formula; system; method; remark; a_iso(²⁷Al) [MHz]; ²⁷Al anisotropic hyperfine constant b (A∥ = a + 2b) [MHz]
alpha-Al2O3; lanthanum substituting for aluminum (La(Al)), charge +1, spin 1/2, about C1 symmetry, nucleus: Al with 6 O at 1.84 to 1.98 Å, 1.88 Å from the atom with the most spin; PBEsol on HSE06 geometries; the isotropic part lacks core polarization; -7.98; 0.57
wurtzite AlN; nitrogen–hydrogen complex (N(i)–H(i)), charge +1, spin 1/2, about C1 symmetry, nucleus: Al with 4 N at 1.84 to 1.88 Å, 1.86 Å from the atom with the most spin; hybrid DFT (HSE06); the isotropic part lacks core polarization; -22.4; 0.49